{"compound": "HfZnCu2Se4", "space_group": "C2", "method": "DFT (PBEsol)", "a [Å]": 7.954, "lattice constant b [Å]": 11.34, "cell length c [Å]": 5.624, "crystal density [g/cm³]": 6.360, "mean nearest-neighbour distance [Å]": 2.421, "mean interatomic distance between hafnium and its 4 nearest neighbouring atoms [Å]": 2.524}
{"compound": "ordered Ga0.6Al0.4P (11-20)", "space_group": "R3m", "system": "thickness t = 5.8 Å", "method": "DFT (PBE)", "calculated electronic band gap [eV]": 0.53}
{"compound": "2H-WSSe", "system": "free-standing 2D crystal, 1 ML", "method": "r²SCAN+D3(BJ)", "remark": "doubtful", "ionization potential (IP) [eV]": 5.27}
{"compound": "Sc4YN5 (1 0 0)", "space_group": "C2/m", "system": "thickness t = 9.3 Å", "method": "MACE-MPA-0 (machine-learned potential)", "surface formation energy [J m⁻²]": 2.55}
{"compound": "ordered In0.625Ga0.125Al0.25P0.75As0.25", "space_group": "Cm", "method": "DFT (PBE)", "mean interatomic distance between gallium and its 4 nearest neighbouring atoms [Å]": 2.432, "mean interatomic distance between indium and its 4 nearest neighbouring atoms [Å]": 2.576}
{"compound": "VMnO4 (1 0 0)", "space_group": "Cmmm", "system": "thickness t = 12.6 Å", "method": "rev-vdW-DF2", "remark": "doubtful: it includes the strain energy of another functional's geometry", "surface formation energy [J m⁻²]": 0.93}
{"compound": "ordered Ge0.5Si0.5O2", "space_group": "P-42_1m", "system": "Al(Ge) defect, 1 out of 4", "method": "DFT-LDA", "calculated widest gap in the density of states around E_F [eV]": 3.664, "calculated HOMO-LUMO energy gap ΔE_HL [eV]": 0.000}
{"compound": "GaScZnO4", "space_group": "R3m", "system": "V(Ga)^{0} defect, 28 atoms/cell", "method": "MS2", "cell spin magnetic moment [μB]": 3, "largest on-site spin moment [μB]": 0.331}
{"compound": "AlGaHgO4", "space_group": "R3m", "method": "MACE-MPA-0 (machine-learned potential)", "formation energy [eV/atom]": -1.76}
{"compound": "CoPd", "space_group": "P-6m2", "system": "(11-20) surface, 4.0 Å film", "method": "MEAM (force field)", "surface formation energy [J m⁻²]": 2.00}
{"compound": "HfN", "space_group": "P63/mmc", "system": "(10-10) surface, 5.4 Å film", "method": "DFT (PBEsol)", "remark": "doubtful", "mean density of states in a window of roughly ±0.2 eV centred on E_F [states/eV per atom]": 0.328}
{"compound": "Bi2SeTe2", "space_group": "R3m", "system": "free-standing 2D crystal, 1 ML", "method": "SevenNet-0 (machine-learned potential)", "remark": "doubtful: it includes the strain energy of another functional's geometry", "formation energy [eV/atom]": -0.30}